Crystal  Symmetry  System  Method  Computed largest eigenvalue gap in the neighborhood of the Fermi level [eV]  Computed energy of the lowest unoccupied state relative to the highest occupied state [eV]  lab value
ScSbSe2Te  -  S substituting for Te (next to 3 Sb) in a sheet, 1 in 6  HSE  1.432  1.432  -
NiAs-type BaO  P6_3/mmc, #194  calcium on the barium site (CaBa), 1 in 18  HISS  4.480  4.480  undoped BaO (phase not stated): band gap = 3.98 eV (2 K, direct, at X)
SrBi2O4  C2/m  Se substituting for O (site 2 of 4), 1 in 16  DD-r²SCANH  4.112  4.112  -
ordered GaP0.75As0.25  R3m, #160  -  HISS  2.282  2.282  GaP0.75As0.25 (alloy, F-43m): band gap = 2.12 eV (300 K, indirect, single-crystal epitaxial film, optical measurement)